formula	symmetry	case	functional	result
hexagonal WCoGe	P-62m	-	MACE-MPA-0 (machine-learned potential)	bulk modulus K 229 GPa
cubic IrPTe	P2_13	(001) slab, 15.1 Å slab	HSE06	theoretical smallest direct gap 0.960 eV
monoclinic MgBeSe2	Cm	-	HSE06	theoretical energy band gap 3.70 eV
Ni5Al	-	(010) film, about 11 Å thick ({110} on the underlying cubic axes), with Pt for the outermost Ni	r2SCAN	N(E) within ~0.2 eV of EF 0.795 states/eV per atom; spin polarization near EF -56.38 %; maximum site-projected spin moment 0.663 μ_B
orthorhombic Al4ZrTiO10	Amm2	neutral oxygen vacancy (next to 2 Al and 2 Zr), 48-atom supercell, elemental reference states	HSE06	E_form 6.16 eV
monoclinic Ni6AlTe2	Cm	neutral tellurium self-interstitial, 36 atoms/cell	r2SCAN	maximum atomic displacement in the host lattice 3.159 Å
monoclinic Li5CuO4	C2/m	neutral lithium vacancy (site 2 of 3), 40 atoms/cell	r2SCAN	mean outward relaxation of the nearest neighbours around the defect 0.172 Å; maximum atomic displacement in the host lattice 0.266 Å
RbAu3Si	R3	-	r2SCAN	lattice constant a 6.808 Å; lattice constant c 8.756 Å
rhombohedral MoB2	-	tungsten substitutional on molybdenum, site fraction 1/8	r2SCAN+rVV10	substitution energy 0.29 eV
orthorhombic perovskite SrNbO3	-	(001) slab, 11.3 Å slab	TM	work function φ 2.88 eV
rhombohedral CoSnF6	R-3	(10-10) slab, 7.6 Å slab	r2SCAN	IP 6.59 eV
ZrGe3	Cmcm	(001) surface, 7.6 Å film	PBEsol+D3(BJ)	E_surf 1.69 J/m^2
monoclinic HfTi2VO8	Cm	neutral titanium vacancy (6-fold site), 36-atom supercell, elemental reference states	r2SCAN	E_form 10.47 eV
cubic AlB3N4	P-43m	neutral aluminum vacancy, 64 atoms/cell	r2SCAN	mean outward relaxation of the nearest neighbours around the defect -0.018 Å; maximum atomic displacement in the host lattice 0.056 Å
SnPt2Se6	P-31m	sheet, 1 layer	LDA	electron effective mass m* 0.47 m_e
Y3Fe2Co6Ni	C2/m	-	r2SCAN+rVV10	N(E) within ~0.4 eV of EF 0.815 states/eV per atom; spin polarization near EF -50.29 %; maximum site-projected spin moment 2.851 μ_B